First-principles data

Compound; Case; Method; Remark; Bader charge of the attacked P [e]; Bader charge of the leaving O [e]; Bader charge of the molecule's N [e]; Bader charge of the transferred H [e]
PSG with a 1:8 P:Si atomic ratio (modeled as Si32P4O74); reaction P-O + NH3 → P-NH2 + H-O of one molecule with one P-O bond, final state of the reaction at a single representative bond with d(P–O) = 1.56 Å, ∠P–O–Si = 143°, attacked P bonded to 4 O, leaving O to 1 P + 1 Si; r²SCAN+rVV10; the glass is a bond-switching model; 3.71; -1.48; -1.65; 0.67